DFT results

slab model of the tetragonal ZrO$_{2}$ (101) surface (P42/nmc, free-standing, 6 cation layers), bare slab with 1 Ca replacing Zr in the second cation layer and 1 oxygen vacancy per 45 Å² in-plane cell, indices in the 3.6 × 3.6 × 5.2 Å basis
functional: r2SCAN+rVV10
remark: not checked against measurements
incorporation energy per Ca dopant from rocksalt CaO, with monoclinic ZrO$_{2}$ as by-product: -0.599 eV per Ca
change in vacuum-level offset upon doping (face nearer the dopants minus far face): -0.86 eV